Q: What does r²SCAN give for ReNbO6 (C2/m, #12) (treated as non-magnetic)?
A: The formation energy is -2.16 eV per atom.

Task: estimate the r²SCAN result for Rh2NaH7 (I4/mmm, #139).
Answer: formation energy -0.04 eV per atom

Task: estimate the r2SCAN+rVV10 result for Sc2ClF5 (Amm2).
Answer: formation energy -3.93 eV per atom

Q: What does r2SCAN+U give for Ga2MnNaO5 (C2/m, #12)?
A: The formation energy is -2.10 eV per atom.